Calculated properties

With PBEsol, we obtain for D03-ordered triiron aluminide a density of states within about 0.2 eV of the Fermi level of 0.887 states/eV per atom, a mean Fermi velocity of 2.404 10⁵ m/s, a spin polarisation near the Fermi level of -35.94 % and a largest spin moment on one atom of 2.307 μB. Measurements on it find an ordered moment of 2.14 μB (for Fe, Fe I site).